DFT results

1. amorphous phase of In-Ga-Zn-O with 3:1:1 cation stoichiometry, O atom (bonded to 4 In; 3.15 Å from the defect) at interstitial H (charge +1; as a hydroxyl; nearest metals In at 2.5 Å, Ga at 2.6 Å, In at 2.7 Å, In at 2.7 Å and In at 2.8 Å): r²SCAN (remark: not checked against measurements; a learned potential made the glass; without the cell's charged background, about 0.2 eV higher per unit of positive charge; with the core hole its sign may differ) initial-state contribution to the O 1s binding energy shift from the average over O atoms in the defect-free film -0.21 eV, O 1s BE shift (initial state only, same atom, defective minus pristine) 0.16 eV
2. amorphous InGaZnO4 (cooled at 3 K/ps), O atom (bonded to 2 In and 2 Ga; 2.11 Å from the defect) at an O vacancy holding two H (charge 0; as two H on metals; the missing O was bonded to 3 Ga; nearest metals Ga at 1.6 Å, Ga at 2.1 Å, Ga at 2.8 Å, Ga at 2.9 Å and Zn at 3.3 Å): r²SCAN (remark: not checked against measurements; a learned potential made the glass; includes a lasting rearrangement of the glass; with the core hole its sign may differ) initial-state contribution to the O 1s binding energy shift from the average over O atoms in the defect-free film -0.26 eV, O 1s BE shift (initial state only, same atom, defective minus pristine) 0.22 eV
3. amorphous phase of In-Ga-Zn-O with 4:2:3 cation stoichiometry, O vacancy (charge +2): r²SCAN (remark: not checked against measurements; a learned potential made the glass; without the cell's charged background, about 0.2 eV higher per unit of positive charge; with the core hole its sign may differ; some sites aren't minima in HSE06; some sites include a lasting rearrangement of the glass) mean of 21 per-site averages of the initial-state O 1s XPS binding energy shift for oxygen within 4 Å of the defect, with respect to the same atoms in its absence 0.19 eV, initial-state O 1s binding energy shift (averaged over O atoms within 4 Å of the defect, relative to the same atoms in the defect-free structure, minimum of 21 sites) -0.04 eV, initial-state chemical shift of the O 1s binding energy (average for neighbouring O atoms up to 4 Å from the defect, relative to their own defect-free values, upper end of the range over 21 sites) 0.37 eV
4. amorphous phase of In-Ga-Zn-O with 2:1:1 cation stoichiometry, O atom (bonded to 1 In, 2 Ga and 1 Zn; 3.34 Å from the defect) at interstitial H (charge -1; as H on metal; nearest metals Ga at 1.7 Å, Ga at 1.7 Å, Ga at 2.8 Å, Ga at 3.1 Å and Zn at 3.3 Å): r²SCAN (remark: not checked against measurements; a learned potential made the glass; usually not the lowest form at this charge; without the cell's charged background, about 0.2 eV higher per unit of positive charge; with the core hole its sign may differ) initial-state contribution to the O 1s binding energy shift from the average over O atoms in the defect-free film 0.62 eV, O 1s BE shift (initial state only, same atom, defective minus pristine) 0.11 eV
5. amorphous In-Ga oxide (In:Ga = 1:2), O atom (bonded to 3 Ga; 3.70 Å from the defect) at an O vacancy holding two H (charge +2; as one H on metal and a hydroxyl; the missing O was bonded to 4 Ga; nearest metals Ga at 1.8 Å, Ga at 2.0 Å, Ga at 2.2 Å, Ga at 2.2 Å and Ga at 3.3 Å): r²SCAN (remark: not checked against measurements; a learned potential made the glass; without the cell's charged background, about 0.2 eV higher per unit of positive charge; with the core hole its sign may differ) initial-state contribution to the O 1s binding energy shift from the average over O atoms in the defect-free film 0.11 eV, O 1s BE shift (initial state only, same atom, defective minus pristine) 0.30 eV
6. amorphous In-Ga-Zn oxide (In:Ga:Zn = 1:3:2), O atom (bonded to 1 Ga and 2 Zn; 3.27 Å from the defect) at an O vacancy holding one H (charge -1; as H on metal; the missing O was bonded to 1 In, 1 Ga and 1 Zn; nearest metals Zn at 1.5 Å, Ga at 1.6 Å, In at 2.4 Å, Ga at 3.1 Å and Zn at 3.3 Å): r²SCAN (remark: not checked against measurements; a learned potential made the glass; the structure isn't a minimum in HSE06; metals trap two of the electrons, and in HSE06 such forms are almost never as stable as charge +1; without the cell's charged background, about 0.2 eV higher per unit of positive charge; with the core hole its sign may differ) initial-state contribution to the O 1s binding energy shift from the average over O atoms in the defect-free film -0.21 eV, O 1s BE shift (initial state only, same atom, defective minus pristine) -0.02 eV